Computed values

Fe2NiPt(100) in I4/mmm, 3.6 Å film by HSE06 -> magnetic moment per atom 2.04 μB/atom
Cu4Ni4Pd(001) in I4/mmm, 3.5 Å film by r²SCAN -> mean nearest-neighbour (NN) spacing 2.402 Å, film thickness (nucleus to nucleus) 2.042 Å, separation of the closest pair of atoms 2.322 Å
AlB2CoMn(010) in Amm2, 10.1 Å film by PBEsol -> E_surf 3.32 J m-2
CaYAgS3 in P21/m, (010) surface, 7.8 Å film by PBEsol -> calculated minimum direct energy gap 1.947 eV
Co3Cu4 in R3 by PBEsol -> heat of formation 0.14 eV per atom
AuZnGe in F-43m, (110) surface, 6.4 Å film by HSE06 -> density of states N(E) averaged over approximately EF ± 0.2 eV 0.252 states/eV per atom
Ba2Cd in I4/mmm, (110) surface, 8.9 Å film by HSE06 -> calculated bandgap 0.00 eV
HfTi3N4 in Pmmm by mBEEF -> density of states N(E) averaged over approximately EF ± 0.4 eV 0.390 states/eV per atom
AlSiSrZn2(100) in I4mm, 8.5 Å film by r²SCAN -> mean nearest-neighbour (NN) spacing 2.656 Å, film thickness (nucleus to nucleus) 6.723 Å, separation of the closest pair of atoms 2.446 Å
stannite CdCu2GeTe4, Bi-for-Cd substitution, 1 in 4 by HSE06 -> calculated ε(lowest unoccupied) − ε(highest occupied) 0.000 eV
PdSiZr in Pnma, Sc-for-Zr substitution, 1 in 8 by mBEEF (remark: doubtful: it includes the strain energy of another functional's geometry) -> substitution energy E_sub 0.18 eV
AlCrF6(11-20) in R-3, 9.9 Å film by r²SCAN -> maximum local spin moment 2.545 μ_B
ZrCoBC, (100) film, about 10 Å thick (on the ordered crystal's own axes) by PBEsol -> cell parameter a 3.353 Å, b-axis length 7.363 Å, mean nearest-neighbour (NN) spacing 1.822 Å, out-of-plane distance between the outermost atoms 8.529 Å
As12Cd3Ge5SnZn3 in P1 by MACE-MPA-0 (machine-learned potential) -> bulk modulus B0 57 GPa
linzhiite (iron disilicide), (001) slab, 5.1 Å film by LDA -> density of states N(E) averaged over approximately EF ± 0.2 eV 0.516 states/eV per atom
Au3In3Sb in R-3, Pb-for-In substitution, 1 in 12 by MS-B86bl (remark: doubtful: it includes the strain energy of another functional's geometry) -> substitution energy E_sub 0.23 eV